## SiSe2 [P63/mmc]
LDA results
energy relative to the Ibam structure: 356.2 meV/atom